First-principles data

When the reaction Si2H6(g) + H* → SiH3* + SiH4(g) (exchange with a surface group; the molecule's Si atom gives one of its own H atoms to the leaving group, and takes the surface's) at a surface Si atom on Si(001)-(2×1)-H surface with the in-plane lattice strained +3.0% from its unstrained value (2.51 nm² simulation cell) is calculated with r2SCAN+rVV10 (remark: not checked against measurements), the activation barrier from the adsorbed state is 1.91 eV, the apparent activation energy (TS relative to the separated reactants) is 1.53 eV, the reverse barrier from the adsorbed products is 2.04 eV and the overall reaction barrier, maximum energy rise from any state to a subsequent state, including product desorption is 1.91 eV.